| Formula | Symmetry | System | Method | ω at 50% κph accumulation [cm^-1] | ω at 90% κph accumulation [cm^-1] |
|---|---|---|---|---|---|
| Mg8Mn3O11 | R-3m, no. 166 | 600 K | r²SCAN+U | 180 | 381 |